At the r2SCAN+rVV10 level, polar Pca2₁ HfO2 containing La on 6.25% of cation sites together with compensating O-site vacancies on 1.56% of O sites ((111) thin film, in-plane biaxial strain 0%, one Hf30La2O63 quasirandom supercell, homogeneous ferroelectric switching along the Pbcm path in which O²⁻ penetrates the cation planes) shows an average relative displacement of anions and cations on polarization reversal of 0.696 Å and an effective charge of an anion over its travel of -2.04 e. According to r2SCAN+rVV10, polar orthorhombic (Pca21) HfO2 with Si on 3.12% of the cation sites and Sn on 3.12% of the cation sites (stress-free, one quasi-random Hf30SiSnO64 cell, uniform polarization reversal with the polar and spacer layers swapping roles) has an average relative displacement of anions and cations on polarization reversal of 0.510 Å and an effective charge of an anion over its travel of -1.92 e. At the r2SCAN+rVV10 level, polar orthorhombic (Pca21) HfO2 with Sc on 6.25% of the cation sites and compensating vacancies on 1.56% of the O sites ((001) film at -2% biaxial strain, one quasi-random Hf30Sc2O63 cell, uniform polarization reversal through the tetragonal structure) shows an average relative displacement of anions and cations on polarization reversal of 0.568 Å and an effective charge of an anion over its travel of -2.02 e. According to r2SCAN+rVV10, polar o-ZrO2 co-doped with cation-site La (6.25%) and anion-site Cl (3.12%) (unstressed, one Zr30La2O62Cl2 SQS, uniform polarization inversion, SA-type oxygen displacement across the cation planes, Pbcm structure on the path) has an average relative displacement of anions and cations on polarization reversal of 0.674 Å and an effective charge of an anion over its travel of -2.01 e.